| Formula | Symmetry | Case | Functional | Remark | Result |
|---|---|---|---|---|---|
| amorphous Al2O3 film surface with an areal OH density of 7.2/nm² | - | reaction [C4H10O3P]* + Mo(PhEt)2 → [C4H10O3P]Mo(PhEt)* + PhEt (Mo(PhEt)2 = bis(ethylbenzene)molybdenum) at a full inhibitor layer of butylphosphonic acid (bound by BuPO3H2 + OH* → PC4H10O3* + H2O; 5.4 per nm²), 1.11 nm² surface unit cell | optB88-vdW//r2SCAN+rVV10 | not checked against measurements; from a constrained structure, not a true saddle; one patch of a glass that a learned potential made; the constraint may raise the top; the reference layer relaxed to a lower form; the slab has a lower form | TS energy relative to separated reactants 2.87 eV |
| Pca2_1 Hf0.5Zr0.5O2 (001) slab in vacuum (6 cation layers) | - | polar axis c, Hf and Zr in alternate planes, 1×2 cell, with 2 × (OH⁻ added on the positive face and H⁺ added on the negative face), doped with 1 Si for Hf per 53 Å² cell, dopants in the outermost cation layer at the polarization's negative face | r2SCAN on r2SCAN+rVV10 geometries | not checked against measurements; includes a lasting rearrangement of the host | silicon doping energy ΔE for film + SiO2 (α-cristobalite) → doped film + HfO2 (monoclinic) -0.678 eV per Si |
| native oxide of Co metal (wurtzite CoO(0001) model, 5.7 bridging OH groups per nm²) | - | reaction Ru(EtCp)2 → C14H17Ru* + H* (by C-H scission; Ru(EtCp)2 = bis(ethylcyclopentadienyl)ruthenium) at a full inhibitor layer of aniline (bound by aniline + OH* → C6H6N* + H2O; 3.6 per nm²), 1.40 nm² periodic slab, gas held at 10 Pa | transition-state theory on rev-vdW-DF2//r2SCAN+rVV10 | not checked against measurements; an unconfirmed saddle; other bonds change too; this method nearly closes the oxide's gap; with estimated vibrations | decadic logarithm of the reverse reaction rate constant, k in s⁻¹, at 250 °C 7.8 |
| [Bi(OH)2(H2O)4]+ (solvent: water) | - | roughly octahedral, singlet | ωB97M-V/SMD//B3LYP-D4 with no outer waters | - | Bi IAO atomic charge 1.75 e; mean IAO partial charge on the H₂O ligands 0.10 e; mean q_IAO per OH ligand -0.57 e; max q_IAO(H) 0.431 e |
| polar orthorhombic (Pca21) ZrO2 with In on 6.25% of the cation sites and compensating vacancies on 1.56% of the O sites | - | (111) film at +2% biaxial strain, one quasi-random Zr30In2O63 cell | r2SCAN+rVV10 | - | Q_Bader(In), mean 1.99 e; Q_Bader(Zr), mean 2.69 e; Q_Bader(O), mean -1.34 e |
| polar orthorhombic (Pca21) ZrO2 with Sc on 6.25% of the cation sites and compensating vacancies on 1.56% of the O sites | - | clamped to the polar phase's (001) plane at +1% biaxial strain, in its own lowest orientation, one quasi-random Zr30Sc2O63 cell | DFT (LDA) | not checked against measurements | shortest axis of the pseudocubic unit cell 4.986 Å; bpc (apc ≤ bpc ≤ cpc) 5.065 Å; max(apc, bpc, cpc) 5.253 Å |
| Ru | P6_3/mmc | foreign Al atom on the (0001) crystal face, Al substituting for a surface Ru atom at the foot of the close-packed A step (square microfacet), one per 8.1 Å of step, unreconstructed vicinal (01-19) surface, alternating A and B steps, mean terrace width 10.5 Å | DFT-PBEsol | - | vertical position with respect to the bulk-terminated step edge (positive upward) -1.97 Å; signed horizontal distance from the ideal, unrelaxed step edge (downhill positive) 1.61 Å; nearest Al–Ru separation 2.64 Å |
| amorphous InGaZnO4 of low density (5.53 g/cm³) | - | O atom (bonded to 1 In, 1 Ga and 2 Zn at 1.85 to 2.55 Å), defect-free, quenched sample 1 | r2SCAN with semicore states | such values missed their lab check; a learned potential made the glass; the sign means little, as η is near 1 | ¹⁷O quadrupole coupling constant (C_Q) 1.88 MHz |
| CdSe | P63mc | inclusion of four cubically stacked layers on (0001), both faces together | HSE06 on r2SCAN geometries | - | electron potential-energy step across the fault, towards the cation face -0.113 eV |
| neutral K atom interacting with a neutral Rb atom in vacuum | - | most stable electronic state found, E = 0 for the dissociated atoms | scalar-relativistic r2SCAN | not checked against measurements | interatomic potential energy U(r) at r = 0.25 Å 7716.0 eV; interatomic potential energy U(r) at r = 0.3 Å 5047.7 eV; interatomic potential energy U(r) at r = 0.35 Å 3505.0 eV; interatomic potential energy U(r) at r = 0.4 Å 2519.9 eV; interatomic potential energy U(r) at r = 0.45 Å 1789.8 eV; interatomic potential energy U(r) at r = 0.5 Å 1301.4 eV |
| clean molybdenum (110) surface | - | reaction [C5H13O2Si]* + Mo(NtBu)2(NMe2)2 → NMe2* + [C5H13O2Si]Mo(NtBu)2(NMe2)* (Mo(NtBu)2(NMe2)2 = bis(tert-butylimido)bis(dimethylamido)molybdenum) at a full inhibitor layer of trimethoxy(propyl)silane (bound by Si(nPr)(OMe)3 → SiC5H13O2* + CH2O* + ½ H2; 2.0 per nm²), 1.54 nm² periodic slab, gas held at 10 Pa | transition-state theory on rev-vdW-DF2//r2SCAN+rVV10 | not checked against measurements; from a constrained structure, not a true saddle; the product can fall back, so it assumes a further step that takes 1 s; with estimated vibrations | log₁₀ of the net reaction rate per surface site (s⁻¹) at 150 °C, side reactions ignored -37.6; log₁₀ of the net reaction rate per surface site (s⁻¹) at 250 °C, side reactions ignored -34.2; log₁₀ of the net reaction rate per surface site (s⁻¹) at 350 °C, side reactions ignored -31.8 |
| the gas-phase reaction Ru(CH2CHCH2)2(cod) → Ru(cod) + CH2CHCH2CH2CHCH2 | - | cod: 1,5-cyclooctadiene | PBE0-D3(BJ) | - | size of the transition state's single imaginary frequency 427 cm^-1; shortest Ru-C distance in the transition state (breaking bond) 2.321 Å; longest Ru-C distance in the transition state (breaking bond) 2.412 Å; C–C distance at the transition state (forming bond) 2.072 Å |
| gaseous RuMe(CO) | - | name: carbonyl(methyl)ruthenium | PBE0-D3(BJ)//ωB97X-D3(BJ) | not checked against measurements | vertical ionization potential 7.60 eV; adiabatic ionization energy 7.48 eV; vertical electron affinity 0.80 eV |
| perovskite-structured SrTiO3 | - | I4cm phase, (001) film, biaxial strain of -1%, a ≤ b in pseudocubic notation | DFT-PBEsol | not checked against measurements; functionals disagree on how polar it is; omits the quantum motion that keeps real SrTiO3 non-polar | average polar displacement of Ti along a 0.000 Å; average polar displacement of Ti along b 0.000 Å; average polar displacement of Ti along c 0.080 Å |
| fluorinated monoclinic ZrO2(-111), with 18.0 F per nm² | - | ligand transfer F* + TiCl4 → Cl* + TiFCl3, which hands Cl to a top Zr atom (originally bonded to 5 F and 3 O), 1.33 nm² cell | RPBE//r2SCAN+rVV10 | r2SCAN+rVV10 missed its lab check on barriers; a higher saddle may lie on the way; a lower path may exist; other bonds change too; the product has a lower form; the starting site has a lower form; the surface is metastable, as it has a lower form | max_(i<j) (Ej − Ei) along the reaction path, including desorption 1.52 eV |
| amorphous SiO2 film surface with an areal OH density of 4.1/nm² | - | tetrakis(dimethylamido)hafnium adsorbed on a full inhibitor layer of 2,2,6,6-tetramethyl-3,5-heptanedione (enol) (bound by Hthd + OH* → C11H19O2* + H2O; 1.4 per nm²), less one molecule per cell,, 1.45 nm² surface unit cell | transition-state theory on optB88-vdW//r2SCAN+rVV10 | not checked against measurements; one patch of a glass that a learned potential made; the slab has a lower form; with estimated vibrations | kB T² d ln k_des/dT for molecular desorption at 250 °C 1.32 eV; common logarithm of k_des in s⁻¹ for the molecularly adsorbed species leaving intact at 150 °C 6.6; common logarithm of k_des in s⁻¹ for the molecularly adsorbed species leaving intact at 250 °C 9.6; common logarithm of k_des in s⁻¹ for the molecularly adsorbed species leaving intact at 350 °C 11.6 |